r2SCAN+rVV10 predicts that CuC (No. 64) has a heat of formation of 0.82 eV per atom.

r²SCAN predicts that SrCoSc2S6 (C2/m) has a heat of formation of -1.58 eV per atom.

r²SCAN predicts that RbCl4F5 (I4/m) has a heat of formation of -0.96 eV per atom.

optB86b-vdW gives GeSi2Te3 (No. 160) a heat of formation of 0.03 eV per atom.